First-principles data

- low-density a-InGaZnO$_4$ model with ρ = 5.53 g·cm⁻³, Ga atom (bonded to 4 O; 2.90 Å from the defect) at an O vacancy (charge 0; the missing O was bonded to 2 In and 1 Ga; nearest metals In at 1.5 Å, In at 2.0 Å, Ga at 2.9 Å, Ga at 3.2 Å and In at 3.2 Å): r2SCAN meta-GGA (remark: such values missed their lab check; a learned potential made the glass) nuclear quadrupole coupling constant C_Q of ⁷¹Ga 14.4 MHz, electric field gradient asymmetry parameter 0.40